Calculated properties

Formula & Space group & Theory & Volume per atom [Å³/atom] \\
\hline
Ga$_2$SSe$_2$ & C2/m & r2SCAN meta-GGA & 22.1 \\
Be$_2$Hg$_3$Se$_4$Te & R3m & PET-OMat-S (machine-learned potential) & 26.1 \\